{"compound": "C6H4CrErNO6", "space_group": "P2_12_12_1", "method": "r²SCAN+rVV10", "magnitude of the Cr quadrupole coupling constant [MHz]": 13.5, "highest nuclear quadrupole resonance frequency of chromium [MHz]": 7.11}